Simulation summary

Within binary-encounter-Bethe (BEB) theory on G0W0 levels//ωB97X-D3(BJ), gaseous TaCl4(OiPr) (name: tetrachloro(isopropoxo)tantalum) (remark: not checked against measurements) is found to have an electron-impact total ionization cross section (TICS) at 12 eV of 0.426 Å², an electron-impact total ionization cross section (TICS) at 15 eV of 3.50 Å², an electron-impact total ionization cross section (TICS) at 20 eV of 10.2 Å², an electron-impact total ionization cross section (TICS) at 30 eV of 19.3 Å², an electron-impact total ionization cross section (TICS) at 50 eV of 26.6 Å² and an electron-impact total ionization cross section (TICS) at 70 eV of 28.0 Å².
Within binary-encounter-Bethe (BEB) theory on G0W0 levels//ωB97X-D3(BJ), gaseous Nb(vinyl)Cl4 (name: tetrachloro(vinyl)niobium) (remark: not checked against measurements) is found to have an electron-impact total ionization cross section (TICS) at 12 eV of 0.489 Å², an electron-impact total ionization cross section (TICS) at 15 eV of 3.49 Å², an electron-impact total ionization cross section (TICS) at 20 eV of 9.30 Å², an electron-impact total ionization cross section (TICS) at 30 eV of 16.9 Å², an electron-impact total ionization cross section (TICS) at 50 eV of 22.6 Å² and an electron-impact total ionization cross section (TICS) at 70 eV of 23.5 Å².
Within binary-encounter-Bethe (BEB) theory on G0W0 levels//ωB97X-D3(BJ), gaseous SnCl4(SMe2) (name: tetrachloro(dimethyl sulfide)tin) (remark: not checked against measurements) is found to have an electron-impact total ionization cross section (TICS) at 12 eV of 0.500 Å², an electron-impact total ionization cross section (TICS) at 15 eV of 4.02 Å², an electron-impact total ionization cross section (TICS) at 20 eV of 10.7 Å², an electron-impact total ionization cross section (TICS) at 30 eV of 19.6 Å², an electron-impact total ionization cross section (TICS) at 50 eV of 26.3 Å² and an electron-impact total ionization cross section (TICS) at 70 eV of 27.2 Å².
Within binary-encounter-Bethe (BEB) theory on G0W0 levels//ωB97X-D3(BJ), gaseous NCl2Br (name: bromodichloroamine) (remark: not checked against measurements) is found to have an electron-impact total ionization cross section (TICS) at 12 eV of 0.339 Å², an electron-impact total ionization cross section (TICS) at 15 eV of 2.00 Å², an electron-impact total ionization cross section (TICS) at 20 eV of 4.98 Å², an electron-impact total ionization cross section (TICS) at 30 eV of 8.98 Å², an electron-impact total ionization cross section (TICS) at 50 eV of 12.2 Å² and an electron-impact total ionization cross section (TICS) at 70 eV of 12.7 Å².
Within binary-encounter-Bethe (BEB) theory on G0W0 levels//ωB97X-D3(BJ), gaseous SnFCl (name: chlorofluorotin) (remark: not checked against measurements) is found to have an electron-impact total ionization cross section (TICS) at 12 eV of 0.206 Å², an electron-impact total ionization cross section (TICS) at 15 eV of 1.31 Å², an electron-impact total ionization cross section (TICS) at 20 eV of 3.31 Å², an electron-impact total ionization cross section (TICS) at 30 eV of 5.94 Å², an electron-impact total ionization cross section (TICS) at 50 eV of 7.97 Å² and an electron-impact total ionization cross section (TICS) at 70 eV of 8.36 Å².
gaseous AlBr3(OMe2) (name: tribromo(dimethyl ether)aluminium) was studied in binary-encounter-Bethe (BEB) theory on G0W0 levels//ωB97X-D3(BJ) (remark: not checked against measurements), where its electron-impact total ionization cross section (TICS) at 12 eV equals 1.28 Å², its electron-impact total ionization cross section (TICS) at 15 eV equals 4.75 Å², its electron-impact total ionization cross section (TICS) at 20 eV equals 10.2 Å², its electron-impact total ionization cross section (TICS) at 30 eV equals 17.4 Å², its electron-impact total ionization cross section (TICS) at 50 eV equals 22.5 Å² and its electron-impact total ionization cross section (TICS) at 70 eV equals 23.1 Å².
gaseous Mg(CF3)Cl (name: chloro(trifluoromethyl)magnesium) was studied in binary-encounter-Bethe (BEB) theory on G0W0 levels//ωB97X-D3(BJ) (remark: not checked against measurements), where its electron-impact total ionization cross section (TICS) at 12 eV equals 0.0512 Å², its electron-impact total ionization cross section (TICS) at 15 eV equals 1.04 Å², its electron-impact total ionization cross section (TICS) at 20 eV equals 3.15 Å², its electron-impact total ionization cross section (TICS) at 30 eV equals 6.58 Å², its electron-impact total ionization cross section (TICS) at 50 eV equals 9.69 Å² and its electron-impact total ionization cross section (TICS) at 70 eV equals 10.6 Å².
Within binary-encounter-Bethe (BEB) theory on G0W0 levels//ωB97X-D3(BJ), gaseous Se(CF3) (name: (trifluoromethyl)selenium) (remark: not checked against measurements) is found to have an electron-impact total ionization cross section (TICS) at 12 eV of 0.299 Å², an electron-impact total ionization cross section (TICS) at 15 eV of 1.02 Å², an electron-impact total ionization cross section (TICS) at 20 eV of 2.43 Å², an electron-impact total ionization cross section (TICS) at 30 eV of 5.05 Å², an electron-impact total ionization cross section (TICS) at 50 eV of 7.60 Å² and an electron-impact total ionization cross section (TICS) at 70 eV of 8.45 Å².
Within binary-encounter-Bethe (BEB) theory on G0W0 levels//ωB97X-D3(BJ), gaseous GeMeCl3 (name: trichloro(methyl)germane) (remark: not checked against measurements) is found to have an electron-impact total ionization cross section (TICS) at 12 eV of 0.0485 Å², an electron-impact total ionization cross section (TICS) at 15 eV of 1.92 Å², an electron-impact total ionization cross section (TICS) at 20 eV of 5.93 Å², an electron-impact total ionization cross section (TICS) at 30 eV of 11.4 Å², an electron-impact total ionization cross section (TICS) at 50 eV of 15.5 Å² and an electron-impact total ionization cross section (TICS) at 70 eV of 16.2 Å².